{"formula": "SiH3Cl(ad) → SiH3(ad) + Cl(ad) on Ni/Si-terminated NiSi(111) precovered with 2.6 × 10¹⁴ Si atoms/cm²", "case": "1.16 nm² cell", "xc": "r2SCAN+rVV10//rev-vdW-DF2", "remark": "the same calculation in rev-vdW-DF2 missed its lab check on clean surfaces' barriers; the path may rise further; only an estimate, as no saddle converged", "activation energy (E_a) relative to the adsorbed reactant state [eV]": 0.49, "reverse activation energy relative to the separately adsorbed products [eV]": 1.39, "transition-state energy relative to the gas-phase reactant [eV]": 0.15}
{"formula": "the gas-phase oxidative addition Rh(C2H4)2(acac) + H2O → RhH(C2H4)2(acac)(OH)", "case": "acac: acetylacetonate", "xc": "PBE0-D3(BJ)//ωB97X-D3(BJ)", "remark": "the same calculation in ωB97M-V missed its lab check on activation energies", "enthalpy barrier at 298 K with respect to the free reactants on the singlet potential energy surface [kJ/mol]": 155.3}
{"formula": "In-Ga-Zn oxide (amorphous, 2:3:1 metal atomic ratio)", "case": "Ga atom (bonded to 4 O at 1.81 to 1.90 Å) (the lower in coupling of 2 such), defect-free, quenched sample 2", "xc": "LAK on r2SCAN geometries", "remark": "such values missed their lab check; a learned potential made the glass", "⁷¹Ga quadrupole coupling constant (C_Q) [MHz]": 15.6}
{"formula": "interstitial F in amorphous In-Ga-Zn oxide (In:Ga:Zn = 1:2:1)", "case": "at a site where it rests at charge -1 as a fluoride ion, with F bonded to Ga at 2.01 Å, In at 2.40 Å, Fermi level at the conduction band minimum, against ½F2", "xc": "HSE06", "remark": "a learned potential made the glass; not checked against measurements; one site in one model", "E_f (q = -1) [eV]": -3.18}
{"formula": "Ru", "sg": "P63/mmc", "case": "free-standing 0.85 nm thick (0001) film, 4 atomic layers, 300 K, current along [11-20]", "xc": "RPBE on rescaled r2SCAN geometries", "remark": "not checked against measurements", "ballistic conductance per unit width at E − E_F = -0.2 eV [G₀/nm]": 19.8, "ballistic conductance per unit width at E − E_F = -0.1 eV [G₀/nm]": 19.4, "ballistic conductance per unit width at E − E_F = +0.1 eV [G₀/nm]": 19.4, "ballistic conductance per unit width at E − E_F = +0.2 eV [G₀/nm]": 17.4}
{"formula": "N_O defect in a-In-Ga-Zn-O with a cation ratio of In:Ga:Zn = 4:1:1", "case": "at an O site originally bonded to Ga at 2.07 Å, In at 2.18 Å, In at 2.19 Å, In at 2.20 Å, Fermi level at the conduction band minimum, against ½N2 and ½O2", "xc": "DD-PBE0", "remark": "a learned potential made the glass; not checked against measurements, and a related check on crystals missed; a single hole may be bound too weakly; one site in one model", "E_f (q = 0) [eV]": 4.99}
{"formula": "dissociation of SiH2OC(CF3)(CHC(CF3)(O))* into hfac* and SiH2* on the Cu(111) surface", "case": "hfac: hexafluoroacetylacetonate", "xc": "harmonic transition-state theory on RPBE//rev-vdW-DF2", "lg(k_fwd/s⁻¹) at 200 °C": 5.5, "lg(k_fwd/s⁻¹) at 300 °C": 6.8, "lg(k_fwd/s⁻¹) at 400 °C": 7.7, "log10(k_rev/s⁻¹) at 300 °C, per site at unit coverages": 12.3}
{"formula": "amorphous indium gallium oxide with an atomic In:Ga ratio of 1:2", "case": "O atom (bonded to 3 Ga; 1.97 Å from the defect) at interstitial H (charge +1; as a hydroxyl; nearest metals Ga at 2.4 Å, Ga at 2.4 Å, Ga at 2.7 Å, Ga at 2.8 Å and Ga at 3.0 Å)", "xc": "LAK on r2SCAN geometries", "remark": "such values missed their lab check; a learned potential made the glass; includes a lasting rearrangement of the glass", "C_Q(¹⁷O) [MHz]": 5.26}
{"formula": "(10-10)-plane 180° domain wall of wz-Al0.574Mg0.213Ti0.213N", "case": "the zigzag inversion boundary IDB*, one random arrangement of 216 sites", "xc": "r2SCAN on r2SCAN+rVV10 geometries", "remark": "not checked against measurements", "DW energy [mJ/m²]": 184, "average domain wall migration barrier per unit area for a one-step advance of a flat wall [mJ/m²]": 298}
{"formula": "polar orthorhombic (Pca21) HfO2 with Gd on 12.5% of the cation sites and Nb on 12.5% of the cation sites", "case": "stress-free, one quasi-random Hf24Gd4Nb4O64 cell, single domain, axis 1 the long one and 3 along the polarization as counted from fluorite", "xc": "HSE06", "remark": "not checked against measurements", "piezoelectric stress coefficient e33 [C m⁻²]": -2.02, "piezoelectric stress coefficient e31 [C m⁻²]": -3.23, "piezoelectric stress coefficient e32 [C m⁻²]": -2.08, "piezoelectric stress coefficient e15 [C m⁻²]": -0.53, "piezoelectric stress coefficient e24 [C m⁻²]": 0.64}
{"formula": "Y2CoGa8", "sg": "P4/mmm", "case": "r2SCAN structure", "xc": "r2SCAN + SOC", "ballistic-limit conductance per cross-sectional area, current crossing the (001) plane [×10¹⁵ S/m²]": 0.313, "ballistic-limit conductance per cross-sectional area, current crossing the (100) plane [×10¹⁵ S/m²]": 0.580, "ballistic-limit conductance per cross-sectional area, current crossing the (110) plane [×10¹⁵ S/m²]": 0.611, "ballistic-limit conductance per cross-sectional area, current crossing the (101) plane [×10¹⁵ S/m²]": 0.561, "ballistic-limit conductance per cross-sectional area, current crossing the (111) plane [×10¹⁵ S/m²]": 0.595}
{"formula": "bare Si(100), with buckled dimers (p(2×2))", "case": "F atom (bonded to Si of the surface) of reacted HF (split into F (on Si) and H (on Si)), coverage 0.85 per nm²", "xc": "HSE06 ΔSCF on r2SCAN+rVV10 geometries", "remark": "not checked against measurements; other products may be lower", "F 1s core-level shift with respect to H-bound F in gaseous HF [eV]": -3.78}
{"formula": "cubic Y2O3", "sg": "Ia-3", "case": "Zr on Y's site, in its lowest form at each charge", "xc": "HSE06", "remark": "not checked against measurements", "defect relaxation volume for q = 0 [Å3]": -4.9}
{"formula": "Gd/Ta co-substituted HfO2 (monoclinic, P21/c) with cation fractions of 12.5% and 12.5%, respectively", "case": "stress-free, one quasi-random Hf24Gd4Ta4O64 cell", "xc": "r2SCAN+rVV10", "remark": "not checked against measurements", "smallest of the three pseudocubic lattice parameters [angstrom]": 5.112, "intermediate axis length of the pseudocubic unit cell [angstrom]": 5.227, "largest pseudocubic lattice parameter [angstrom]": 5.264}
{"formula": "β-Si3N4", "sg": "P63/m", "case": "C on Si's site next to O on N's site, charge -2, spin 1/2, on the N site with 3 Si at a mean 1.74 Å, about C1 symmetry, nucleus: Si with 4 N at 1.71 to 1.74 Å, 2.51 Å from the atom with the most spin", "xc": "HSE06", "remark": "the isotropic part lacks core polarization", "²⁹Si isotropic hyperfine coupling constant [MHz]": -63.1, "b(²⁹Si) (A∥ = a + 2b) [MHz]": -3.78}
{"formula": "wurtzite GaN doped with 45.8% Sc on the cation sites", "case": "stress-free, one quasi-random Ga26Sc22N48 cell", "xc": "HSE06", "remark": "not checked against measurements", "ε_11^S (static, ⊥ c)": 10.57, "ε_∥(0) for E ∥ c at fixed strain": 13.75}